When Mg substituting for Ta in Ta2O5 (Cmmm) (1 in 8) is calculated with HSE06 hybrid DFT, the computed energy gap between occupied and unoccupied states is 0.207 eV, the net spin magnetic moment per cell is 3 μ_B and the highest spin moment of any atom is 0.900 μ_B.

We ran HSE06 hybrid DFT on SnGe5 (No. 1) and found that its computed energy gap between occupied and unoccupied states is 0.152 eV.

When an Al-on-Si substitution (site 2 of 4) in SnSi2 (No. 10) (1/16 substitution) is calculated with DFT-LDA, the computed energy gap between occupied and unoccupied states is 0.000 eV.

We ran DD-r2SCANH on a Hg-on-Na substitution (6-fold site) in Na2ZnGe2S6 (No. 9) (1/8 substitution) and found that its computed energy gap between occupied and unoccupied states is 1.630 eV, its net spin magnetic moment per cell is 1 μ_B and its highest spin moment of any atom is 0.357 μ_B.

We ran PBE0-1/3 on a Sn-on-As substitution (site 4 of 6) in InAl4BAs6 (No. 156) (1/24 substitution) and found that its computed energy gap between occupied and unoccupied states is 0.000 eV.

When a neutral O vacancy in Ba2Mg2Sb2O (No. 194) (supercell of 42 atoms) is calculated with SCAN, the computed energy gap between occupied and unoccupied states is 0.518 eV.

We ran HSE06 hybrid DFT on a neutral Mn vacancy in Mn2RuC6N6 (No. 162) (supercell of 30 atoms) and found that its computed energy gap between occupied and unoccupied states is 2.346 eV, its net spin magnetic moment per cell is 3 μ_B and its highest spin moment of any atom is 4.506 μ_B.

When Si substituting for As (site 2 of 2) in Ga7PAs2Sb4 (Cm) (1 in 6) is calculated with r2SCAN meta-GGA, the computed energy gap between occupied and unoccupied states is 0.000 eV.

We ran DFT (PBEsol) on a neutral Mg vacancy in MgHg3S3Se (No. 160) (supercell of 32 atoms) and found that its computed energy gap between occupied and unoccupied states is 0.000 eV.

We ran r2SCAN0 on Mn substituting for Ge (site 5 of 7) in Ge7C (Imm2) (1 in 28) (remark: doubtful: the moment doesn't fit the electron count, so bands are partly filled on this k-mesh) and found that its computed energy gap between occupied and unoccupied states is 0.000 eV, its net spin magnetic moment per cell is 3.5 μ_B and its highest spin moment of any atom is 3.680 μ_B.

We ran DFT (PBEsol) on Cd5InHg2Zn4S12 (Cm) (close pair) and found that its computed energy gap between occupied and unoccupied states is 0.000 eV.

We ran optB88-vdW on Ta2Nb6AsP7 (Pm) and found that its computed energy gap between occupied and unoccupied states is 0.000 eV.

When a neutral As vacancy (site 5 of 5) in In4Ga2PAs5 (No. 25) (supercell of 24 atoms) is calculated with r2SCAN meta-GGA, the computed energy gap between occupied and unoccupied states is 0.000 eV.

When a neutral O vacancy (site 1 of 3) in Cs3ReO5 (No. 63) (supercell of 36 atoms) is calculated with N12, the computed energy gap between occupied and unoccupied states is 1.081 eV.

When Tl2TiFCl4 (No. 123) is calculated with HSE06 hybrid DFT, the computed energy gap between occupied and unoccupied states is 2.239 eV and the highest spin moment of any atom is 0.754 μ_B.

We ran DFT (PBEsol) on Pt substituting for Ni in Ni2SiO4 (Fd-3m) (1 in 8) and found that its computed energy gap between occupied and unoccupied states is 0.000 eV.